Computed values

CaY$_{2}$Sn (space group P4/mmm), spin-orbit: if heavy by Eliashberg theory (on r²SCAN's linear response, with PBEsol's spin-orbit correction) → r2SCAN superconducting transition temperature from isotropic Eliashberg theory including any spin-orbit correction 0.6 K, anisotropic Migdal–Eliashberg critical temperature T$_{c}$ (r²SCAN, SOC-corrected where applicable) 0.7 K, r2SCAN e-ph coupling parameter λ (incl. SOC correction, if any) 0.47, logarithmic moment ω$_{log}$ of the Eliashberg spectral function at the r2SCAN level, after any spin-orbit correction 10.8 meV, Sommerfeld coefficient γ (r2SCAN, SOC-corrected where applicable) 13.05 mJ/(mol K²), clean-limit London penetration depth (r2SCAN, with any spin-orbit correction) 64 nm
La2Sc2Sb3Te (space group R-3m), spin-orbit: if heavy by Eliashberg theory (on r²SCAN's linear response, with PBEsol's spin-orbit correction) → r2SCAN superconducting transition temperature from isotropic Eliashberg theory including any spin-orbit correction 0.0 K, anisotropic Migdal–Eliashberg critical temperature T$_{c}$ (r²SCAN, SOC-corrected where applicable) 0.0 K, r2SCAN e-ph coupling parameter λ (incl. SOC correction, if any) 0.19, logarithmic moment ω$_{log}$ of the Eliashberg spectral function at the r2SCAN level, after any spin-orbit correction 13.4 meV, Sommerfeld coefficient γ (r2SCAN, SOC-corrected where applicable) 6.51 mJ/(mol K²), λ⟨ω²⟩ 47 meV²